First-principles data

Ga vacancy with added 2 H near the interface of Si3N4 on the polar faces of Al0.25Ga0.75N, in Al$_{0.25}$Ga$_{0.75}$N, 3.2 Å from the metal-polar Al$_{0.25}$Ga$_{0.75}$N(0001)/Si$_{3}$N$_{4}$ interface (no. 1) by hybrid DFT (HSE06) (remark: one site in one model; the defect moves or rebonds away from this site; includes a wider rearrangement of the stack; not checked against measurements) → E$_{b}$ relative to 2 free H atoms (positive if bound), at fixed charge q = +2 8.65 eV
amorphous Ga-Zn-O with Ga:Zn = 2:1, Ga atom (bonded to 4 O; 3.55 Å from the defect) at an O vacancy holding two H (charge +2; as one H on metal and a hydroxyl; the missing O was bonded to 2 Ga and 1 Zn; nearest metals Ga at 1.7 Å, Zn at 2.0 Å, Ga at 2.5 Å, Zn at 2.9 Å and Ga at 3.1 Å) by LAK on r2SCAN geometries (remark: such values missed their lab check; a learned potential made the glass; includes a lasting rearrangement of the glass) → NQCC C_Q for Ga-71 9.8 MHz